First-principles data

When L12 Pd₃Ti is calculated with r2SCAN+SOC, the K_0 is 198 GPa.
When orthorhombic Sn₂ZrBa₃O₉ [#65] is calculated with MACE-MPA-0+D3(BJ) (machine-learned potential), the K_0 is 143 GPa.